Calculated properties

Calculations on NaLi2Se9 (Imm2) with DFT-HSE06 yield a formation enthalpy of -0.4 eV per atom.
With DFT-r2SCAN, we obtain for Hg₂Al (P2₁/m, No. 11) (remark: doubtful: it relaxed to a cell whose proportions differ from the given one's by over 8%) a formation enthalpy of 0.1 eV per atom.
With DFT-PBEsol, we obtain for wurtzite beryllium sulfide (remark: without LO-TO splitting) an ω_max(Γ) of 611 cm⁻¹.
With DFT (LDA), we obtain for chalcopyrite magnesium silicon arsenide a formation enthalpy of -0.3 eV per atom.
Calculations on ordered ZnS₀.₂₅Se₀.₂₅Te₀.₅ (I-42m, No. 121) with PET-MAD-S 1.6 (machine-learned potential) (remark: without LO-TO splitting) yield an ω_max(Γ) of 273 cm⁻¹.
Calculations on Hf₂ZrIr₆Pt₃ (C2/m, No. 12) (+1.5% biaxial strain in the (001) plane) with AM05 yield a theoretical Eg of 0.0 eV.
Calculations on RhPt2Sn (P4/mmm) (-1.2% uniaxial strain along [110]) with DFT-PBEsol yield a min. optical phonon freq. at Γ (imag. as negative) of 100.9 cm⁻¹.
With DFT-PBEsol, we obtain for wurtzite zinc sulfide (-1.5% uniaxial strain along [1-100]) a strain energy of 1.503 meV per atom and a stress along the uniaxial loading direction (positive for tension) of -1.395 GPa.
With DFT-PBEsol, we obtain for BaBeGeO4 (Cm) a min. optical phonon freq. at Γ (imag. as negative) of -49.60 cm⁻¹, a mean high-frequency relative permittivity of 3.240 and a static refractive index n(0) averaged over directions of 1.800.
Calculations on Mg₃HgRhNi (C2, No. 5) with DFT-PBEsol yield a crystallographic density Dx of 6.853 g/cm^3, a mean nearest-neighbor separation of 2.616 Å, an a-axis length of 5.501 Å, a cell length b of 8.556 Å, a lattice parameter c of 5.141 Å and a ∠(a, c) of the conventional cell of 119.4 °.
With MGGAC, we obtain for AgIn₄AlSe₈ (P-42m, No. 111) a direction-averaged hole mass mh (harmonic mean) of 1.135 mₑ.
Calculations on Cs₅CuSbAs (R3m, No. 160) with DFT-HSE06 yield an a-axis length of 6.384 Å, a lattice parameter c of 28.99 Å, a crystallographic density Dx of 4.503 g/cm^3 and a mean nearest-neighbor separation of 3.262 Å.
Calculations on Ga₂AlN₃ (P3m1, No. 156) (+2% uniaxial strain along [0001]) with DFT-PBEsol yield a strain energy of 4.850 meV per atom and a stress along the uniaxial loading direction (positive for tension) of 7.406 GPa.
With GLLB-SC, we obtain for ordered Sn₀.₅Si₀.₅O₂ (I-4, No. 82) (+3% biaxial strain in the (001) plane) a theoretical Eg of 6.7 eV.
Calculations on Sr₂CaSe₃ (P-3m1, No. 164) with DD-RSH-CAM yield a theoretical Eg of 3.5 eV.
Calculations on orthorhombic tungsten monoboride (+0.5% uniaxial strain along [001]) with DFT-r2SCAN yield an a-axis length of 3.159 Å, a cell length b of 8.443 Å, a lattice parameter c of 3.110 Å, a crystallographic density Dx of 15.59 g/cm^3, a mean nearest-neighbor separation of 2.097 Å and a shortest W–X distance (X in the first shell) of 2.325 Å. As measured, WB (oC8, Cmcm) has a = 3.19 Å (on the paper's own axes). As measured, unstrained WB (β, orthorhombic, Cmcm) has a density of 15.72 g/cm³.